Computed values

With rev-vdW-DF2//r²SCAN+rVV10, we obtain for the etch step (*Ge)2GeF2 + HCl(g) → (*Ge)GeClF2 + *GeH (HCl breaking the Ge-Ge back bond; once the site has reacted with 1 F2) on F-terminated Ge(111) with one F per top-layer Ge atom (A = 1.25 nm² per surface cell) (remark: r2SCAN+rVV10 missed its lab check on barriers; an adsorbed atom starts beneath the surface; other bonds change too) an intrinsic barrier from the adsorbed state of 0.85 eV, a transition-state energy relative to the separated reactants of 0.65 eV, an activation energy of the reverse reaction of 0.59 eV and an overall barrier (largest rise from any state to a later one) of 0.85 eV.

Calculations on the reaction SiH3(NiPr2) → SiH3* + NiPr2* (dissociative adsorption) on unpassivated Si(100) with a p(2×2) buckled-dimer reconstruction (lateral cell size 1.18 nm²) with RPBE//r²SCAN+rVV10 (remark: r2SCAN+rVV10 missed its lab check on barriers; the path was followed in a higher electronic state) yield a barrier height ΔE‡ referenced to the adsorbed reactant state of 0.26 eV, a transition-state energy relative to the separated reactants of 0.70 eV, an activation barrier for the reverse reaction of 1.44 eV and an overall energy barrier (largest rise from any state to a subsequent one) of 0.70 eV.